With PBEsol+SOC, we obtain for a neutral Ba interstitial in BaTl2Cr2O8 [R-3m] (26-atom cell) a cell spin magnetic moment of 1.98 μ_B, a maximum atom-resolved spin moment of 0.776 μ_B and a maximum on-site orbital magnetic moment (absolute value) of 0.053 μ_B. With DFT-r2SCAN, we obtain for N substituting for O in Ba2LaRuO6 [R-3] (1 in 18) (remark: not the ground state) a cell spin magnetic moment of 6 μ_B and a maximum atom-resolved spin moment of 1.807 μ_B. Calculations on nitrogen on the oxygen site (N(O)) (5-fold site) in MgLa2TiO6 [C2/m, #12] (1 in 18) with r2SCAN+D3(BJ) yield a cell spin magnetic moment of 1 μ_B and a maximum atom-resolved spin moment of 0.656 μ_B. Calculations on a neutral nickel-site vacancy (V(Ni)) (site 2 of 2) in Ni6CuGe [P-6m2, #187] (24-atom cell) with DFT-r2SCAN (remark: doubtful) yield a cell spin magnetic moment of 6.473 μ_B. With DFT-PBEsol, we obtain for manganese on the cadmium site (Mn(Cd)) in stannite Cu2CdGeSe4 [I-42m, #121] (1 in 4) a cell spin magnetic moment of 4.926 μ_B and a maximum atom-resolved spin moment of 4.145 μ_B. With DFT-HSE06, we obtain for selenium on the oxygen site (Se(O)) (site 2 of 3) in Sr4Fe4O11 [Cmmm, #65] (1 in 22) (remark: not the ground state) a cell spin magnetic moment of 36 μ_B and a maximum atom-resolved spin moment of 4.102 μ_B. With DFT (LDA), we obtain for niobium on the osmium site (Nb(Os)) in OsClBr3 [Cc, #9] (1 in 6) a cell spin magnetic moment of 8.948 μ_B and a maximum atom-resolved spin moment of 1.182 μ_B. With DFT-r2SCAN, we obtain for cobalt on the magnesium site (Co(Mg)) (4-fold site) in Mg2SiO4 [Cmc2_1, #36] (1 in 12) a cell spin magnetic moment of 3 μ_B and a maximum atom-resolved spin moment of 2.606 μ_B. With vdW-DF-cx, we obtain for Ta substituting for W (site 1 of 2) in Ca3WO6 [R-3] (1 in 4) a cell spin magnetic moment of 0.941 μ_B and a maximum atom-resolved spin moment of 0.077 μ_B. With PBEsol+D3(BJ), we obtain for B substituting for C in SrCO3 [Ama2] (1 in 6) a cell spin magnetic moment of 1 μ_B and a maximum atom-resolved spin moment of 0.350 μ_B. With DFT-PBEsol, we obtain for a neutral P-on-Ga antisite (site 1 of 2) in famatinite-type InGa3P4 [I-42m] (32-atom cell) (remark: doubtful) a cell spin magnetic moment of 0.214 μ_B and a maximum atom-resolved spin moment of 0.030 μ_B. Calculations on manganese on the silicon site (Mn(Si)) in Bi2Si3O9 [P6_3/m, #176] (1 in 6) with r2SCAN+rVV10 yield a cell spin magnetic moment of 3 μ_B and a maximum atom-resolved spin moment of 2.230 μ_B. With r2SCAN+rVV10, we obtain for hafnium on the manganese site (Hf(Mn)) (next to 4 Co and 4 Mn) in Mn2CoAl [F-43m, #216] (1 in 16) a cell spin magnetic moment of 61 μ_B and a maximum atom-resolved spin moment of 3.734 μ_B. With DFT-r2SCAN, we obtain for barium on the cesium site (Ba(Cs)) in Cs2ThBr5I [I4mm, #107] (1 in 8) a cell spin magnetic moment of 1 μ_B and a maximum atom-resolved spin moment of 0.233 μ_B. Calculations on iron on the tantalum site (Fe(Ta)) in cubic double perovskite Sr2AlTaO6 (1 in 4) with r2SCAN+rVV10 yield a cell spin magnetic moment of 3 μ_B and a maximum atom-resolved spin moment of 2.464 μ_B. With DFT-PBEsol, we obtain for a neutral sulfur-site vacancy (V(S)) (site 1 of 2) in TiS2 [I4/m, #87] (36-atom cell) (remark: doubtful: the moment doesn't fit the electron count, so bands are partly filled on this k-mesh) a cell spin magnetic moment of 0.994 μ_B and a maximum atom-resolved spin moment of 0.254 μ_B.